Simulation summary

compound  space group  theory  remark  result
Y3Th  Pm-3m  LDA  doubtful: it includes the strain energy of another functional's geometry  mixing enthalpy (reference states: Th and Y, both in space group Fm-3m) 24.25 meV atom⁻¹
intermetallic YTh3  Pm-3m, No. 221  r2SCAN  doubtful  mixing enthalpy (reference states: Th and Y, both in space group Fm-3m) 34.24 meV atom⁻¹; Poisson's ratio (Voigt–Reuss–Hill average) 0.224; transverse sound velocity v_t of the polycrystalline aggregate 1.850 km s⁻¹; Debye temperature from elastic wave velocities 191.4 K